First-principles data

ωB97X-D3(BJ) predicts that the transition state of the gas-phase ligand exchange Si(CH3)3(N(CH3)2) + AlH3 → SiH(CH3)2(N(CH3)2) + AlH2(CH3) (via the spin-singlet route) has an imaginary-mode wavenumber (magnitude) of 181 cm-1, a N–Al bond length (additional bond between the reactants) of 1.97 angstrom, an order of the additional nitrogen-aluminum bond between the two reacting species from Mayer analysis of 0.60, a Si–Al bond length (additional bond between the reactants) of 2.50 angstrom, an order of the additional silicon-aluminum bond between the two reacting species from Mayer analysis of 0.27 and a Hirshfeld charge of the first reactant fragment of 0.14 e.
r2SCAN + Boltzmann transport with a constant mean free path predicts that the Ni-In compound Ni13In9 (space group No. 12) (crystal structure from r²SCAN, cell edges b, c, a in order of increasing length) (remark: not checked against measurements) has a three-axis average of the transverse orbital MR at a field-mean free path product of 100 T nm of 4.1 %, a three-axis average of the transverse orbital MR at a field-mean free path product of 1000 T nm of 79 %, an ordinary (orbital) longitudinal magnetoresistance averaged over three axes at a field–mean-free-path product of 100 T nm of 2.2 % and an ordinary (orbital) longitudinal magnetoresistance averaged over three axes at a field–mean-free-path product of 1000 T nm of 32 %.
LAK + Boltzmann transport gives fcc Ir(100) with 7.6 N atoms per nm², deposited at random and annealed (mean of 2 samples, 118 Å² surface cell) (remark: the same calculation in r2SCAN missed its lab check) a diffusivity of surface scattering, 1 - p (0 if perfectly specular) of 0.865 and a resistivity increase due to surface scattering times film thickness, per surface, for thick films of 6.49 μΩ cm nm.
r2SCAN+rVV10 predicts that the ligand transfer Cl* + H(Me2amd) → Me2amd* + HCl (Me2amd = N,N'-dimethylacetamidinate), which hands Me2amd to a top Zn atom (originally bonded to 4 Cl) on δ-phase ZnCl2(100) (cell area 1.82 nm²) has a change in zero-point energy on adsorption, before reaction of 0.05 eV.
r2SCAN+rVV10 gives (Zn, Ti)-codoped w-GaN with Zn on 25% and Ti on 25% of cation sites (zero external stress, random alloy modelled by one Ga24Zn12Ti12N48 SQS, no domain walls) (remark: not checked against measurements) an elastic stiffness constant C11 of 294 GPa, an elastic stiffness constant C12 of 138 GPa, an elastic stiffness constant C13 of 120 GPa, an elastic stiffness constant C33 of 291 GPa and an elastic stiffness constant C44 of 73 GPa.
DD-PBE0 on HSE06 geometries predicts that Cu on the Ti site (Cu_Ti) in rutile titanium dioxide (space group No. 136) (charge -1, spin 1, about D2h symmetry, nucleus: Ti with 6 O at 1.92 to 2.04 Å, 3.52 Å from the atom with the most spin, mean of 4 alike) (remark: hardly checked against measurements for such a metal) has an A_iso(⁴⁷Ti) of -0.75 MHz and a ⁴⁷Ti anisotropic hyperfine coupling b (A∥ = a + 2b) of -0.22 MHz.
PBEsol ΔSCF on r2SCAN+rVV10 geometries predicts that a Cl atom (no bond to the surface; accepting 4 H bonds from O) of reacted SiMe2Cl2 (split into C2H6ClSi (on O) and Cl (with no bond to the surface)) on amorphous Al2O3 bearing 7.2 OH groups per square nanometer (0.90 nm⁻² coverage) (remark: not checked against measurements; one small patch, and a learned potential made the glass; the surface is metastable, as it has a lower form; other products may be lower) has a core-level Cl 2p3/2 binding-energy shift (relative to Cl bonded to Si in gaseous SiMe2Cl2) of -2.72 eV.
r2SCAN-D4/SMD//B3LYP-D4 gives the oxidative attack of H2O2 on the Ge–Si bond of the Ge(SiH3)F2–SiH3 cluster model of SiGe in water (3 additional explicit water molecules, 1 M etchant, stepwise oxidation) (remark: this method missed its lab check; ωB97M-V's barriers for Ge and SiGe are far above those from measured etch rates) a Gibbs free energy barrier at 25 °C (largest rise from the reactants or any preceding minimum) of 49.5 kJ/mol and a log10 of the per-bond transition state theory rate in s⁻¹ at 25 °C in 1 M etchant of 4.1.
RPBE at r2SCAN's lattice predicts that Ga on Si's site next to interstitial O in 4H-SiC (space group P63mc) (4H polytype, charge +1, Cs symmetry, local vibrational mode: the 2nd highest of 3, mostly of atoms other than the defect's O) (remark: may lie within the host's longitudinal optical band) has a harmonic wavenumber of 973 cm-1.
RPBE//r2SCAN+rVV10 predicts that the reaction Zr* + 4 F* + Sn(acac)2(g) → Zr vacancy + ZrF3(acac)(g) + SnF(acac)(g) at a top Zr atom (originally bonded to 6 F) on ZrF4(100) in the β phase (cell area 1.54 nm²) (remark: r2SCAN+rVV10 missed its lab check on which materials etch) has a net reaction energy per atom removed of 0.19 eV.
optB86b-vdW on r2SCAN geometries gives Co diffusing by the vacancy mechanism in vanadium nitride (space group No. 187) (replacing vanadium, with a vanadium-site vacancy as its partner) (remark: not checked against measurements; activation energies built on it missed their lab check) an activation energy for migration within the (001) plane of 2.20 eV, an upper bound on the migration barrier for three-dimensional diffusion of 2.88 eV and an energy of the highest solute–vacancy exchange transition state above the lowest-energy solute–vacancy pair of 1.95 eV.
LAK on r2SCAN geometries gives an O atom (bonded to 3 In and 1 Zn at 2.07 to 2.20 Å) in amorphous In-Ga-Zn oxide (In:Ga:Zn = 3:1:1) (defect-free, quenched sample 2) (remark: such values missed their lab check; a learned potential made the glass) a ¹⁷O C_Q of 2.27 MHz.
optB88-vdW//rev-vdW-DF2 predicts that the transfer of one N(CH3)2 ligand from adsorbed Al(N(CH3)2)2(Me-amd) to the Al/Ni-terminated NiAl(110) surface to leave adsorbed Al(N(CH3)2)(Me-amd) (Me-amd: N,N'-dimethylacetamidinate) (remark: this method puts whole depositions too far uphill) has a surface reaction energy ΔE, each adsorbate in its own cell of -0.01 eV.
HSE06-D3//r2SCAN+rVV10 predicts that AlMe2Cl adsorbed on Si(100)-(2×1), with one NH2 and one H on each dimer, and every NH2 on the same side of the row (adsorbed as the whole molecule, 0.85 per square nanometre) (remark: not checked against measurements; counts from the monomer, though the vapour can be largely dimers) has an adsorption energy E_ads (negative = exothermic) of -1.71 eV.
HISS gives interstitial C near the interface of SiO2 on the polar faces of 4H-SiC (3.3 Å into the amorphous SiO2 from interface 1, the Si face, (0001), of 4H-SiC against SiO2, bonded to 1 O + 1 Si at charge +2, bonded to 1 O + 2 Si at charge -2) (remark: one site in one model; one charge is only metastable; includes a wider rearrangement of the stack; the same calculation in HSE06 missed its lab check) a thermodynamic charge-state transition energy (-1/-2) measured from the valence band top of 4H-SiC of 4.47 eV.
r2SCAN with HSE06 band edges + a polaron self-interaction correction gives F on the O site (F_O) in o-hafnium oxide (space group No. 29) (Wyckoff 4a site, coordinated by 3 Hf and 1 O, mean neighbour distance 2.21 Å) (remark: a charge may not be stable; the host's gap may be too narrow; the carriers probably lie mostly on the host's atoms; this method missed its lab check) a transition level ε(+/0) measured from the VBM of 5.41 eV, a transition level ε(+/0) measured down from the CBM of 0.67 eV, a transition level ε(0/-) measured from the VBM of 5.45 eV and a transition level ε(0/-) measured down from the CBM of 0.63 eV.